Compound, Space group, System, Functional, Remark, Result
cubic Cu, Fm-3m, "unsupported 1.86-nm-thick nanosheet with (111) faces, made, slab of 9 atomic layers, ordered H adlayer (9 atoms/nm²) on the top surface, 300 K, transport along [10-1]", RPBE on rescaled r2SCAN geometries, not checked against measurements, ballistic Landauer conductance per unit width at μ − E_F = -0.2 eV 19.7 G₀/nm; ballistic Landauer conductance per unit width at μ − E_F = -0.1 eV 19.2 G₀/nm; ballistic Landauer conductance per unit width at μ − E_F = +0.1 eV 18.2 G₀/nm; ballistic Landauer conductance per unit width at μ − E_F = +0.2 eV 19.1 G₀/nm
MoP, P-6m2, "free-standing 2.39 nm thick (0001) film, 15 atomic layers, both faces Mo-terminated, 300 K, current along [1-100]", PBEsol + non-self-consistent spin-orbit coupling on rescaled r2SCAN geometries, not checked against measurements, ballistic conductance normalised to width 19.4 G₀/nm; ballistic conductance per unit cross-sectional area 0.635 ×10¹⁵ S/m²; ratio of ballistic conductance per cross-sectional area to that of the bulk 1.03; ratio of electrical conductivity to that of the bulk for a common constant relaxation time 0.667
tetragonal MoSi2, I4/mmm, "unsupported 0.68-nm-thick nanosheet with (110) faces, made, slab of 3 atomic layers, ordered H adlayer (5.6 atoms/nm²) on the top surface, 300 K, transport along [1-10]", PBEsol on rescaled r2SCAN geometries, not checked against measurements, ballistic Landauer conductance per unit width at μ − E_F = -0.2 eV 4.93 G₀/nm; ballistic Landauer conductance per unit width at μ − E_F = -0.1 eV 3.63 G₀/nm; ballistic Landauer conductance per unit width at μ − E_F = +0.1 eV 4.04 G₀/nm; ballistic Landauer conductance per unit width at μ − E_F = +0.2 eV 4.90 G₀/nm
cubic Au, Fm-3m, "unsupported 0.48-nm-thick nanosheet with (111) faces, made, [1-21] transport, 2 ML slab, 300 K", PBEsol on rescaled r2SCAN geometries, not checked against measurements, ballistic Landauer conductance per unit width at μ − E_F = -0.2 eV 5.31 G₀/nm; ballistic Landauer conductance per unit width at μ − E_F = -0.1 eV 5.62 G₀/nm; ballistic Landauer conductance per unit width at μ − E_F = +0.1 eV 5.79 G₀/nm; ballistic Landauer conductance per unit width at μ − E_F = +0.2 eV 5.62 G₀/nm